Computed values

The (101) facet of Be1 Sb2 Si1 (space group I-42d, #122) (half a plane of Sb termination above Be, from the bulk band edges) was studied in r2SCAN+rVV10, where its valence band maximum below the vacuum level equals 4.44 eV.
Within r2SCAN+rVV10, the (010) facet of Ca1 Sb2 Sr1 Zn1 (space group Cmc2_1, #36) (Sr termination above Sb, from the bulk band edges) is found to have a valence band maximum below the vacuum level of 2.64 eV.
Within r²SCAN, the (001) facet of Cr1 Na2 O4 (space group Cmcm, #63) (half a plane of Na termination above O, from the bulk band edges) is found to have a valence band maximum below the vacuum level of 6.42 eV.
Within HSE06, the (101) facet of Mg1 O6 Rh1 Sr2 (space group I4/m, #87) (half a plane of Mg termination above O, from the bulk band edges) is found to have a valence band maximum below the vacuum level of 5.03 eV.
Within HSE06, the (11-1) facet of Fe1 O4 Ru1 (space group P2_1/c, #14) (O termination above FeRuO2, from the bulk band edges) is found to have a valence band maximum below the vacuum level of 7.65 eV.
The (110) surface of Ho2O3 (space group Ia-3) (ending in HoO2 over O, 2 Ho, O, HoO2 and Ho4O6, from the bulk band edges) was studied in r²SCAN (remark: 4f levels left out), where its valence band maximum below the vacuum level equals 5.39 eV.
Within HSE06, the (010) facet of Ca6 Se1 Te5 (space group C2/m, #12) (Ca2Te2 termination above Ca2TeSe, from the bulk band edges) is found to have a valence band maximum below the vacuum level of 5.23 eV.
The (001) surface of Sr3Ta2O8 (space group C2/c) (ending in half a plane of Sr over O, from the bulk band edges) was studied in HSE06, where its valence band maximum below the vacuum level equals 6.27 eV.